Computed values

A self-supporting film (orientation (0001), thickness 1.3 nm) of tantalum mononitride (space group P-6m2, No. 187) (thickness 9 atomic layers, two Ta-terminated surfaces, plus an ordered top-side Cl adlayer, areal density 6.7 at./nm², T = 300 K, I ∥ [1-100]) was studied in PBEsol + non-self-consistent spin-orbit coupling on rescaled r2SCAN geometries (remark: not checked against measurements; a slightly lower magnetic state may exist; the adsorbed atoms are so close that they probably repel and overlap; for the clean film: functionals differ widely on its moments), where its ratio to the clean film's ballistic conductance (along the same crystal direction) equals 0.553.